First-principles data

According to rev-vdW-DF2//r2SCAN+rVV10, the ligand transfer F* + NbCl5 → Cl* + NbFCl4, which hands Cl to a top Al atom (originally bonded to 2 O and 2 F) on amorphous Al$_{2}$O$_{3}$ with 7.2×10¹⁴ F atoms/cm² (1.11 nm² supercell) (remark: not checked against measurements; one patch of a glass that a learned potential made; the surface is metastable, as it has a lower form) has an initial-state adsorption energy E$_{ads}$ (negative values indicate binding) of -1.15 eV, a ΔE$_{r}$ from isolated reactants to desorbed products of 0.03 eV, a reaction energy from the separated reactants to the adsorbed products, before desorption of -0.67 eV and a desorption energy of the volatile product of 0.70 eV. According to HSE, Ga on Mg's site next to Sc on Mg's site in MgO (Fm-3m) (charge +1, spin 1/2, about C2v symmetry, nucleus: Mg with 6 O at 2.08 to 2.11 Å, 4.13 Å from the atom with the most spin, mean of 2 alike) (remark: this charge is never the stable one; the isotropic part lacks core polarization) has an isotropic hyperfine constant a(²⁵Mg) of -4.48 MHz and a ²⁵Mg axial hyperfine parameter b (A∥ = a + 2b) of -0.24 MHz. According to B3LYP-D4/C-PCM, the second transition state in the aqueous oxidation of the Si-Si bond of SiH(SiH3)(OH)-SiH3 (a cluster model of silicon) by H2O2 with HCl (3 further explicit waters, etchant at 1 mol/L, its parts already together, multistep oxidation; at this point: 2 Si-O bonds form, Si-Si breaks, O-O breaks and H transfer) has a r(Si–Si_leaving) of 2.415 Å, an absolute value of the imaginary frequency of 449 cm⁻¹, an internuclear distance of the nascent Si–O bond of 2.853 Å and an angle of the bond being formed to the leaving-group bond of 106 deg. At the ωB97M-V//ωB97X-D3(BJ) level, gaseous V(NtBu)H3 (name: (tert-butylimido)trihydridovanadium) (remark: not checked against measurements) shows a vertical electron affinity EA_v of 1.14 eV and an adiabatic electron affinity of 1.84 eV.